Computed values

With HSE06 (relaxed in HSE06), we obtain for F on O's site in amorphous InGaZnO4 (at an O site originally bonded to Zn at 1.91 Å, In at 2.16 Å, In at 2.16 Å, In at 2.29 Å) (remark: a learned potential made the glass; not checked against measurements; one site in one model; includes a lasting rearrangement of the glass) a charge-state transition level (+1/-1) under the CBM of -1.01 eV.

Calculations on N on O's site in amorphous In-Ga-Zn oxide (In:Ga:Zn = 3:2:1) (at an O site originally bonded to Ga at 1.97 Å, In at 2.12 Å, In at 2.19 Å, In at 2.22 Å) with DD-PBE0 (remark: a learned potential made the glass; not checked against measurements, and a related check on crystals missed; one site in one model) yield a charge-state transition level (+1/-1) under the CBM of 1.21 eV and a charge-state transition level (+1/-1) referenced to the VBM of 2.03 eV.

With r²SCAN, we obtain for O_i defect in amorphous In-Zn oxide, cation ratio In:Zn = 1:2 (at a site where it rests at charge 0 as a peroxide ion, with O bonded to Zn at 2.00 Å, Zn at 2.07 Å, In at 2.24 Å, and O bonded to In at 2.19 Å, In at 2.51 Å) (remark: a learned potential made the glass; not checked against measurements, and a related check on crystals missed; a single hole may be bound too weakly; one site in one model; a lower form of another sort isn't counted) a charge-state transition level (0/-1) under the CBM of 0.02 eV and a charge-state transition level (0/-1) referenced to the VBM of 1.01 eV.

Calculations on O interstitial in 3:1:1 (In:Ga:Zn) amorphous In-Ga-Zn oxide (at a site where it rests at charge 0 as a peroxide ion, with O bonded to Ga at 1.95 Å, Zn at 2.14 Å, In at 2.30 Å, and O bonded to Zn at 2.09 Å, In at 2.26 Å, In at 2.43 Å) with r²SCAN (remark: a learned potential made the glass; not checked against measurements, and a related check on crystals missed; the RPA puts such levels lower in energy; one site in one model; includes a lasting rearrangement of the glass) yield a charge-state transition level (0/-2) under the CBM of 0.60 eV.

With HSE, we obtain for O_i defect in amorphous Ga-Zn oxide, cation ratio Ga:Zn = 2:1 (site relaxing to a peroxide at q = 0, first O: d(O–Ga) = 1.86, 1.92 Å, second O: d(O–Ga) = 2.04 Å, d(O–Zn) = 2.11 Å) (remark: a learned potential made the glass; not checked against measurements, and a related check on crystals missed; the RPA puts such levels lower in energy; one site in one model) a charge-state transition level (0/-2) under the CBM of 1.79 eV.

With HISS, we obtain for O_i defect in amorphous In-Ga oxide, cation ratio In:Ga = 1:5 (site optimized at q = 0 to a peroxide unit, with Ga neighbors 1.93 and 2.01 Å from one O and 1.94 and 2.18 Å from the other) (remark: a learned potential made the glass; not checked against measurements, and a related check on crystals missed; a single hole may be bound too weakly; one site in one model) a charge-state transition level (0/-1) under the CBM of 1.37 eV, a charge-state transition level (-1/-2) under the CBM of 2.31 eV, a charge-state transition level (0/-1) referenced to the VBM of 2.84 eV and a charge-state transition level (-1/-2) referenced to the VBM of 1.91 eV.

With HISS, we obtain for Cl_O in amorphous In-Ga-Zn-O (In:Ga:Zn = 4:2:3) (O site, first coordination shell in the undefected structure: 3 In at 2.10, 2.11, 2.18 Å) (remark: a learned potential made the glass; not checked against measurements; one site in one model; may include the glass's own relaxation; includes a lasting rearrangement of the glass) a charge-state transition level (+1/-1) under the CBM of -1.17 eV.

With HSE, we obtain for O interstitial in 10:1:1 (In:Ga:Zn) amorphous In-Ga-Zn oxide (at a site where it rests at charge 0 as a peroxide ion, with O bonded to Ga at 1.86 Å, In at 2.40 Å, and O bonded to Zn at 2.19 Å, In at 2.20 Å, In at 2.22 Å) (remark: a learned potential made the glass; not checked against measurements, and a related check on crystals missed; a single hole may be bound too weakly; one site in one model) a charge-state transition level (0/-1) under the CBM of 1.08 eV, a charge-state transition level (-1/-2) under the CBM of 0.75 eV, a charge-state transition level (0/-1) referenced to the VBM of 1.14 eV and a charge-state transition level (-1/-2) referenced to the VBM of 1.48 eV.

With HISS, we obtain for H interstitial in 3:1:2 (In:Ga:Zn) amorphous In-Ga-Zn oxide (sample-averaged value) (remark: a learned potential made the glass; not checked against measurements; some of its traps are shallow in r2SCAN, and may ionise in a larger cell) a trap depth below EC of the (+1/-1) level, with the energetically preferred site taken for each charge of -0.55 eV.

Calculations on interstitial O₂ in amorphous In-Ga-O (In:Ga = 1:2) (site next to a void, relaxing at q = 0 to triplet O₂ with no O–metal bonds) with HSE (remark: a learned potential made the glass; not checked against measurements, and a related check on crystals missed; one site in one model; includes a lasting rearrangement of the glass) yield a charge-state transition level (0/-2) under the CBM of 0.60 eV, a charge-state transition level (0/-1) under the CBM of 0.60 eV and a charge-state transition level (-1/-2) under the CBM of 0.61 eV.

With r2SCAN+rVV10 + spin-orbit coupling, we obtain for I_ad on free-standing ML h-BN (remark: the conduction band edge is a weakly bound state; such values missed their lab check) a charge-state transition level (+1/0) under the CBM of 6.12 eV and a charge-state transition level (0/-1) under the CBM of 2.88 eV.

Calculations on N on O's site in amorphous In-Ga-Zn oxide (In:Ga:Zn = 1:3:2) (at an O site originally bonded to Ga at 1.82 Å, Ga at 1.88 Å, Zn at 1.94 Å) with DD-PBE0 (remark: a learned potential made the glass; not checked against measurements, and a related check on crystals missed; a single hole may be bound too weakly; one site in one model) yield a charge-state transition level (+1/0) under the CBM of 1.86 eV, a charge-state transition level (0/-1) under the CBM of 1.47 eV, a charge-state transition level (+1/0) referenced to the VBM of 2.04 eV and a charge-state transition level (0/-1) referenced to the VBM of 2.43 eV.

With DD-PBE0, we obtain for N_O in amorphous In-Ga-Zn-O (In:Ga:Zn = 4:1:1) (where the host O had one 2.02 Å bond to Zn and three bonds to In of 2.16, 2.16 and 2.39 Å) (remark: a learned potential made the glass; not checked against measurements, and a related check on crystals missed; a single hole may be bound too weakly; one site in one model) a charge-state transition level (+1/0) under the CBM of 1.10 eV, a charge-state transition level (0/-1) under the CBM of 0.91 eV, a charge-state transition level (+1/0) referenced to the VBM of 1.81 eV and a charge-state transition level (0/-1) referenced to the VBM of 2.00 eV.

With DD-PBE0, we obtain for F on O's site in amorphous In-Ga-Zn oxide (In:Ga:Zn = 2:1:2) (at an O site originally bonded to Ga at 1.90 Å, In at 2.04 Å, In at 2.11 Å) (remark: a learned potential made the glass; not checked against measurements; one site in one model) a charge-state transition level (+1/-1) under the CBM of -0.43 eV.

With DD-PBE0, we obtain for N on O's site in amorphous In-Zn oxide (In:Zn = 5:1) (at an O site originally bonded to Zn at 1.97 Å, Zn at 2.01 Å, In at 2.16 Å, In at 2.18 Å) (remark: a learned potential made the glass; not checked against measurements, and a related check on crystals missed; a single hole may be bound too weakly; one site in one model) a charge-state transition level (+1/0) under the CBM of 0.38 eV, a charge-state transition level (0/-1) under the CBM of 0.82 eV, a charge-state transition level (+1/0) referenced to the VBM of 2.04 eV and a charge-state transition level (0/-1) referenced to the VBM of 1.59 eV.

With r²SCAN, we obtain for oxygen vacancy (V_O) in amorphous indium gallium oxide with In:Ga = 2:1 (sample #5, 180 atoms) (remark: a learned potential made the glass; not checked against measurements; the RPA puts such levels lower in energy; corrected for the glass's own relaxation) a trap depth below EC of the (+2/0) level, with the energetically preferred site taken for each charge of -0.73 eV.